| Crystal | Symmetry | Functional | Result |
|---|---|---|---|
| monoclinic I4 O1 Rb1 Ta1 | C2 | r2SCAN+rVV10 | density-of-states mass md* for holes 2.8 m₀; Nv at 300 K 1.2e+20 cm^-3; valence-band separation Ev1 − Ev2 0.13 eV |
| monoclinic Cd3 In2 Te6 | C2 | r2SCAN+rVV10 | Cd 4d orbital occupancy per atom 10; centre of gravity of the occupied Cd 4d states with respect to the top of the valence band -8.38 eV; In 5s orbital occupancy per atom 1.1; centre of gravity of the occupied In 5s states with respect to the top of the valence band -5.96 eV; In 5p orbital occupancy per atom 1.8; Te 5s orbital occupancy per atom 1.8 |
| monoclinic Al1 Na1 O7 P2 | P2_1/c | r2SCAN | electron DOS mass mde 0.50 m₀; effective density of states in the conduction band at 300 K 9e+18 cm^-3; spacing of the two lowest CBs 1.62 eV; effective mass of a hole (m*h) 3.9 m₀; density-of-states mass md* for holes 5.1 m₀; Nv at 300 K 2.9e+20 cm^-3 |
| trigonal Na6 O1 Po2 | P-3m1 | r2SCAN | energy above the hull (EAH) 13 meV atom⁻¹; cohesive energy of the solid 2.60 eV/atom; mass density 4.28 g cm⁻³; formation enthalpy with spin-orbit coupling -1.040 eV/atom |